Simulation summary

anisotropic Eliashberg theory in PBEsol run on CuZnSb in F-43m finished: superconducting temperature by anisotropic Eliashberg theory = 0.3 K